Calculated properties

[r2SCAN] Sc2ZrN2 (space group R-3m): volume = 14 Å^3/atom
[r²SCAN+rVV10] monoclinic Ga8N7P (space group Cm), neutral N vacancy defect (site 4 of 5), 32-atom host supercell, chemical potentials taken from the elemental phases: defect formation enthalpy ΔHf = 3.2 eV